## wurtzite BAs (P6₃mc), Hᵢ center
the study of a defect in HSE06 (with r²SCAN's lattice and size correction) results
HSE06 donor ionization energy: 1.37 eV
defect acceptor charge transition level (CTL) relative to EV from the HSE06 hybrid functional: 0.54 eV
HSE06 ionization energy of the deepest defect level, measured from the nearer band edge: 0.54 eV
HSE06 defect formation energy of interstitial hydrogen in the +1 charge state (Fermi level at the VBM, H₂ gas reservoir): 2.66 eV